[vdW-DF-C09] trigonal Pt3Cu2 [P-3m1, trigonal], Zn_Cu, 1 in 14 (remark: doubtful: it includes the strain energy of another functional's geometry): ΔE_sub = -0.99 eV
[SCAN+rVV10] tetragonal Sr2CuO2ClBr [I4mm, tetragonal], K_Sr (site 1 of 2), 1 in 10 (remark: doubtful: it includes the strain energy of another functional's geometry): ΔE_sub = 3.31 eV
[mBEEF] NaFeSO4F [P-1], H substituting for O (site 4 of 4), 1 in 16 (remark: doubtful: it includes the strain energy of another functional's geometry): ΔE_sub = 4.40 eV
[LDA] tetragonal V4Co5Sb5 [I-4, tetragonal], Mo_V, 1 in 8 (remark: doubtful: it includes the strain energy of another functional's geometry): ΔE_sub = 0.84 eV
[r2SCAN+D3(BJ)-ATM+SOC] In4AlP4Sb [I-4m2], Se substituting for P (next to 4 In), 1 in 12 (remark: doubtful: it includes the strain energy of another functional's geometry): ΔE_sub = 0.41 eV
[SG4] monoclinic Ge5Si7 [Pm, monoclinic], Sb_Ge (site 1 of 5), 1 in 10 (remark: doubtful: it includes the strain energy of another functional's geometry): ΔE_sub = 0.94 eV
[HSE] rock-salt tantalum(IV) carbide [Fm-3m, cubic], Fe_Ta, 1 in 16 (remark: doubtful): ΔE_sub = 3.11 eV
[HSE] trigonal Na2BaMgP2O8 [P-3, trigonal], N_O (5-fold site), 1 in 24 (remark: doubtful: it includes the strain energy of another functional's geometry): ΔE_sub = 5.53 eV
[r²SCAN] orthorhombic SnGe5 [C222_1, orthorhombic], Ga_Ge (site 2 of 4), 1 in 20: ΔE_sub = 0.03 eV
[MS1] tetragonal AgIn5S4Se4 [P-42m, tetragonal], Al_In (next to 2 S and 2 Se), 1 in 10 (remark: doubtful: it includes the strain energy of another functional's geometry): ΔE_sub = -1.15 eV
[vdW-DF3-opt1] CaNiO3 [R-3c], Y substituting for Ca, 1 in 8 (remark: doubtful: it includes the strain energy of another functional's geometry): ΔE_sub = -3.57 eV
[MS-PBEl] tetragonal Hf5Co2Au [I4/mcm, tetragonal], Ga_Au, 1 in 4 (remark: doubtful: it includes the strain energy of another functional's geometry): ΔE_sub = 0.53 eV
[PET-MAD-S 1.6 (machine-learned potential)] tetragonal MgHfZrZn [P4mm, tetragonal], Ta_Hf, 1 in 8: ΔE_sub = 0.43 eV
[SevenNet-l3i5 (machine-learned potential)] AlB2-type TaB2 [P6/mmm], O substituting for B, 1 in 16: ΔE_sub = 0.67 eV
[WC] In6GaN7 [R-3], Y substituting for In, 1 in 12 (remark: doubtful: it includes the strain energy of another functional's geometry): ΔE_sub = -4.45 eV
[GGA-PBEsol] trigonal Mg2ZrPt3 [P-3m1, trigonal], Cd_Mg (site 3 of 3), 1 in 12: ΔE_sub = 0.81 eV